## Se at the site of a nitrogen dangling bond with two Al neighbours and one Ga neighbour, near a Si$_{3}$N$_{4}$–polar Al$_{0.25}$Ga$_{0.75}$N interface, 1.0 Å inside Al$_{0.25}$Ga$_{0.75}$N from interface 2, Si$_{3}$N$_{4}$/Al$_{0.25}$Ga$_{0.75}$N on the (000$\bar{1}$) N face
r2SCAN results
remark: one site in one model; shallow levels aren't counted; the carrier is trapped on other atoms nearby; its depth differs with its charge
stable charge state at the VBM of Al$_{0.25}$Ga$_{0.75}$N: 2 e
lowest-energy charge state with the Fermi level at the Al$_{0.25}$Ga$_{0.75}$N CBM: 0.00 e

## Ga-site vacancy close to the interface of SiO$_{2}$ on the polar Al$_{0.25}$Ga$_{0.75}$N faces, 1.2 Å into the Al$_{0.25}$Ga$_{0.75}$N from interface 2 (N-face (000$\bar{1}$) Al$_{0.25}$Ga$_{0.75}$N against SiO$_{2}$), site bonded to 4 N
HISS results
remark: one site in one model; shallow levels aren't counted; the defect moves or rebonds away from this site; includes a wider rearrangement of the stack
stable charge state at the VBM of Al$_{0.25}$Ga$_{0.75}$N: 4 e
lowest-energy charge state with the Fermi level at the Al$_{0.25}$Ga$_{0.75}$N CBM: -3 e